First-principles data

SrSi$_{2}$O$_{5}$ (Pmn2$_{1}$, no. 31), (010)-oriented surface by r2SCAN+rVV10 => surface energy per unit area 0.68 J/m^2
Te in 4 µm of silicon, doped to 6e14 cm⁻³ by drift-diffusion with capture rates from HSE06-corrected PBE levels and PBE couplings => log₁₀ of the dark current density J$_{dark}$ -18.6 A/cm²
zinc metaborate (I-4) by r2SCAN => magnetic moment 0.00 μB/atom
cubic Laves phase Pt$_{2}$Na, (211)-oriented surface by r2SCAN => surface energy per unit area 1.42 J/m^2